Within r2SCAN, the (010) surface plane of AgInTiS3 (silver indium titanium sulfide) (Cmcm, no. 63) (outermost layer Ag, subsurface In) is found to have an E_surf of 0.42 J/m2.